Computed values

Calculations on the gas-phase dissociation GaCl2(OSiMe3) → GaCl2 + OSiMe3 with r2SCAN-D4//ωB97X-D3(BJ) (remark: not checked against measurements) yield a bond dissociation energy at 0 K of 4.21 eV.

Calculations on the reaction GaOI(g) → GaI(g) + O(g) with r2SCAN-D4//ωB97X-D3(BJ) (remark: not checked against measurements) yield a bond dissociation energy at 0 K of 3.42 eV.

With PBE0-D3(BJ)//ωB97X-D3(BJ), we obtain for the gas-phase dissociation Ge(CH2Ph)Cl3 → Ge(CH2Ph)Cl2 + Cl (remark: not checked against measurements) a bond dissociation energy at 0 K of 3.90 eV.

With B2GP-PLYP-D3(BJ)//ωB97X-D3(BJ), we obtain for the BF3 + H2O dissociation channel of the isolated BF3(OH2) molecule (remark: not checked against measurements) a bond dissociation energy at 0 K of 0.28 eV.